First-principles data

DFT (PBEsol) run on otherwise uncovered (001) face of silicon in its 2×1 reconstruction, band of the wag of SiH2 bonded to two Ge (one mode per cell) at the reacting site before the step SiH2* → SiH* + H* (bridging neighbouring atoms of two dimers in one row (Ge and Ge)), 2.4 nm² cell finished: harmonic wavenumber = 599 cm-1
ωB97M-V/SMD//B3LYP-D4 run on Si-Sn oxidation reaction of Si(OH)3-SnH3 (a molecular model of SiGeSn) with aqueous peroxyacetic acid, 3 further explicit waters, etchant at 1 mol/L, an alternative to the lowest path found, one-step oxidation (remark: this method missed its lab check) finished: Gibbs energy barrier at 25 °C (largest rise from the reactants or any minimum reached first) = 73.9 kJ/mol
r2SCAN on HSE06 geometries run on baddeleyite-type hafnia, complex formed by strontium on the hafnium site and tungsten on the hafnium site (Sr(Hf)–W(Hf)), charge -2, spin 1, about C1 symmetry, nucleus: Sr with 7 O at 2.27 to 2.47 Å, part of the defect, 3.34 Å from the atom with the most spin (remark: the isotropic part lacks core polarization) finished: isotropic ⁸⁷Sr hyperfine coupling a = -1.07 MHz, axial ⁸⁷Sr hyperfine coupling b (A∥ = a + 2b) = -0.13 MHz
r2SCAN meta-GGA run on amorphous In-Ga mixed oxide with a molar In-to-Ga ratio of 1:2, O atom (bonded to 3 Ga; to 1 In and 3 Ga without the defect; 3.55 Å from the defect) at an O vacancy (charge +2; the missing O was bonded to 1 In and 2 Ga; nearest metals Ga at 2.1 Å, Ga at 2.2 Å, In at 2.9 Å, In at 3.3 Å and Ga at 3.4 Å) (remark: such values missed their lab check; a learned potential made the glass) finished: quadrupole coupling C_Q of ¹⁷O = 5.68 MHz, field-gradient asymmetry η = 0.29
r2SCAN meta-GGA run on an O vacancy near the interface of nitrided SiO2 on 4H-SiC(11-20), 0.6 Å into the amorphous SiO2 from interface 1, at a site bonded to 2 Si (remark: one site in one model; the defect moves or rebonds away from this site; the same calculation in HSE06 missed its lab check) finished: effective correlation energy U (charge -1) = -1.24 eV
r2SCAN ΔSCF on r2SCAN+rVV10 geometries run on hydroxylated α-Al2O3(1-102) surface with 4.1 terminal and 4.1 bridging OH groups per nm², Cl atom (bonded to Hf; accepting an H bond from O; one of 2 alike) of intact adsorbed HfCl4, coverage 0.82 per nm² (remark: its lab check passed, but had no case like this; a bond of the surface opens) finished: core-level Cl 2p3/2 binding energy (from the vacuum level of the adsorbate-free surface, calibrated to one measured line) = 202.85 eV
BEEF-vdW + harmonic transition-state theory on rescaled rev-vdW-DF2 geometries and vibrations run on outward nitrogen transport at the WSi2(112) surface (tetragonal phase, Si termination), the most weakly bound atom of an adsorbed layer of 9.7 N atoms/nm² (8 per cell), with the others left on the surface, from its most stable site 2.15 to 4.3 Å deep to that up to 2.15 Å deep (remark: not checked against measurements; the layer reconstructs the surface, and other reconstructions may be lower) finished: log10 of the rate constant in s⁻¹ (200 °C) = 4.3, log10 of the rate constant in s⁻¹ (300 °C) = 5.8, log10 of the rate constant in s⁻¹ (400 °C) = 6.9
transition-state theory on rev-vdW-DF2//r2SCAN+rVV10 run on (101) face of α-cristobalite (SiO2) bearing 4.9 single silanols (≡Si–OH) per square nanometre, reaction O-Zr(NEtMe)3* + H2 → O-ZrH(NEtMe)2* + HNEtMe (co-reactant's ligand exchange; following O-H* + Zr(NEtMe)4 → O-Zr(NEtMe)3* + HNEtMe; the grafted Zr is bonded to one O and one OH of the surface), 1.63 nm² cell (remark: r2SCAN+rVV10 missed its lab check on barriers; a barrierless path may exist; the products lie above the transition state) finished: log10 of the rate of crossing the barrier in s⁻¹ (from the gas at 1 Torr, per free site, 100 °C) = -9.5, log10 of the rate of crossing the barrier in s⁻¹ (from the gas at 1 Torr, per free site, 200 °C) = -6.7, log10 of the rate of crossing the barrier in s⁻¹ (from the gas at 1 Torr, per free site, 300 °C) = -4.8, log10 of the rate of crossing the barrier in s⁻¹ (from the gas at 1 Torr, per free site, 400 °C) = -3.6
r2SCAN on r2SCAN+rVV10 geometries run on T-phase (P42/nmc) ZrO2 (101) film with 6 layers of metal ions and vacuum on both sides, indexed on a 3.6 × 3.6 × 5.2 Å cell, with 2 H2O taken up on each face, doped with 1 Si for Zr per 45 Å² cell, dopants in the outermost cation layer (remark: not checked against measurements) finished: solution energy (taking up α-cristobalite and giving off monoclinic ZrO2) = 0.507 eV per Si
r2SCAN meta-GGA run on bixbyite indium(III) oxide, complex formed by carbon on the oxygen site and a hydrogen interstitial (C(O)–H(i)), net spin 1 μB at charge +2 and 0 μB at charge +1 (remark: it has rearranged away from the named sites; one charge is never the lowest (negative U); from an extrapolated curve; such values missed their lab check) finished: relaxation energy (charge +1, from the geometry of charge +2) = 0.79 eV, Huang Rhys factor (charge +1, from the geometry of charge +2) = 23
r2SCAN+rVV10//rev-vdW-DF2 run on dissociation of adsorbed SiCl4 into adsorbed SiCl3 and adsorbed Cl on Ni-terminated δ-Ni2Si(100), axes ordered b < a < c, at a PF3 precoverage of 2.9 nm⁻², 1.05 nm² cell (remark: the same calculation in rev-vdW-DF2 missed its lab check on clean surfaces' barriers; the layer rearranges into a higher form than its reference, and a lower one may exist; any barrier to entering the layer is left out; the saddle is mainly another motion than the bond's breaking) finished: energy of the transition state relative to the gas-phase reactant = -0.24 eV
rev-vdW-DF2 run on NH2NH(ads) on Ru(10-15) precovered with cyclopentadienyl (Cp) groups at 1.8 per nm², 1.69 nm² cell finished: shortest bond from adsorbate N to surface Ru = 2.13 Å, N-H bond length within the adsorbate = 1.03 Å, N-N bond length within the adsorbate = 1.46 Å
optB88-vdW//rev-vdW-DF2 run on adsorbed MoOCl4 on Mo(321) with preadsorbed Al at 5.4 atoms/nm², 1.11 nm² cell (remark: the same calculation in rev-vdW-DF2 missed its lab check on clean surfaces; an adsorbed state may be short-lived; it may split as it lands) finished: adsorption energy (negative if bound) = -5.19 eV, change in adsorption energy from the clean surface (positive if weaker) = 1.60 eV
RPBE run on a 4-atom Mg cluster on Ti(0001), unreacted with the surface (remark: the same calculation in r2SCAN+rVV10 missed its lab check; a larger cell may hold a lower, longer shape; the slab's magnetism may be an artefact; the heaped form may be barely stable, or a saddle) finished: energy of the heaped or upright form less the flat-lying form = 1.04 eV
HSE06 hybrid DFT run on wurtzite gallium(III) nitride (P63mc), complex formed by fluorine on the nitrogen site and tin on the gallium site (F(N)–Sn(Ga)), in its lowest form at each charge (remark: not checked against measurements) finished: lowest principal value of the elastic dipole (positive if it expands the crystal) (charge +1, Fermi level at the valence band top) = 11.5 eV, middle principal value of the elastic dipole (positive if it expands the crystal) (charge +1, Fermi level at the valence band top) = 13.4 eV, highest principal value of the elastic dipole (positive if it expands the crystal) (charge +1, Fermi level at the valence band top) = 16.7 eV
PBEsol ΔSCF on r2SCAN geometries run on monoclinic gallium(III) oxide, complex formed by calcium on the gallium site and germanium on the gallium site (Ca(Ga)–Ge(Ga)), charge 0, on the Ga site with 6 O at 1.94 to 2.07 Å and the Ga site with 4 O at 1.84 to 1.87 Å, atom: O with 1 Ge at 1.73 Å, 1 Ga at 1.84 Å and 1 Ca at 2.21 Å, 1.7 Å from the defect (remark: such values missed their lab check) finished: core-level O 1s binding-energy shift (relative to the same site in the perfect crystal) = 0.26 eV, core-level O 1s binding-energy shift (relative to the mean over O's sites in the perfect crystal) = 0.37 eV
HSE06 hybrid DFT run on cubic gallium(III) arsenide, tungsten on the gallium site (W(Ga)), in its lowest form at each charge finished: change in formation energy at a hydrostatic volume change of -1.5% (charge -1, Fermi level at the valence band top) = 18 meV, change in formation energy at -2% biaxial strain in the (001) plane in the most favourable orientation (charge -1, Fermi level at the valence band top) = -63 meV
r2SCAN+rVV10 run on wurtzite ZnO(0001) film sandwiched between V-terminated VN(111) electrodes under short-circuit conditions, 8 cation planes thick, rock-salt VN strained to fit the film, single domain (remark: the same calculation in HSE06 missed its lab check; an electrode reconstructed; an interface reacted; carriers spilled into the film in r2SCAN+rVV10, so barriers and fields reflect a pinned band edge, not the interface) finished: electron barrier (interface that the polarization points away from) = -1.04 eV, electron barrier (interface that the polarization points toward) = 0.22 eV, hole barrier (interface that the polarization points away from) = 2.23 eV, hole barrier (interface that the polarization points toward) = 0.96 eV
harmonic transition-state theory on RPBE//rev-vdW-DF2 run on reaction Ru(acac)2(CO)2* → Ru(CH3C(O)CC(CH3)O)(acac)(CO)2* + H* on Ru/Si-terminated CsCl-type RuSi(110), acac: acetylacetonate (remark: the reactant is unbound in this method, so this means little) finished: log10 of the forward rate constant in s⁻¹ (200 °C) = -0.4, log10 of the forward rate constant in s⁻¹ (300 °C) = 2.0, log10 of the forward rate constant in s⁻¹ (400 °C) = 3.6
r2SCAN meta-GGA run on added Y atom in a-TiSi, relaxed from the largest voids, mean over sites (remark: not checked against measurements; a learned potential made the glass) finished: solution energy (against bulk Y) = 0.03 eV
HSE06 on r2SCAN+rVV10 geometries run on rock salt-type GaN:Li,Hf (8.33% Li, 16.7% Hf, relative to all cations), stress-free, one quasi-random Ga36Hf8Li4N48 cell (remark: the same calculation in r2SCAN+rVV10 missed its lab check) finished: energy relative to the wurtzite phase = 515.8 meV per formula unit
r2SCAN+rVV10 run on OH/H-terminated Si0.5Ge0.5(100) (OH on dimer Si, H on dimer Ge, on alternate sides of the row), etch step (*GeH)(*Si)2Si(OH) + HBr(g) → (*Si)2SiBr(OH) + *GeH2 (HBr breaking the Si-Ge dimer bond), at a site where one Si atom starts bonded to O at 1.66, Si at 2.35, Si at 2.37, Ge at 2.47 Å, 1.22 nm² cell (remark: one random arrangement of the alloy) finished: length of the new Si-Br bond in the product = 2.26 Å, length of the new Ge-H bond in the product = 1.52 Å
r2SCAN on r2SCAN+rVV10 geometries run on bare AlN(10-10), surface N atom (bonded to 3 Al, and to C of the adsorbate; level with the adsorbate-free surface's top heavy atom) beside intact adsorbed Ru(EtCp)2, coverage 0.59 per nm² (remark: partly dissociated, with a bond stretched by over 18%) finished: Bader charge of N (ground state) = -1.93 e, Bader charge of N (with the core hole, counting its charge) = -1.55 e
optB88-vdW//rev-vdW-DF2 run on ScBr3* dissociation to ScBr2* and Br* on the Al/Sc-terminated Al3Sc(111) surface at a preadsorbed Al coverage of 16.4 nm⁻², 1.16 nm² cell (remark: the same calculation in rev-vdW-DF2 missed its lab check on clean surfaces' barriers; the barrier may be too high, as the path starts above the reactants' lowest state) finished: energy of the transition state relative to the gas-phase reactant = -1.93 eV, energy of the transition state less that on the clean surface, both relative to the gas = 0.55 eV